DFT results

[PBEsol on HSE06 geometries] wurtzite AlN (space group P6_3mc, hexagonal), Hf_Al-Ca_Al, charge -1, spin 1/2, about C1 symmetry, nucleus: Al with 4 N at 1.84 to 1.93 Å, 3.07 Å from the atom with the most spin: quadrupole coupling constant C_Q(²⁷Al) = -3.66 MHz, Voronoi spin population of the atom = 0.101 electrons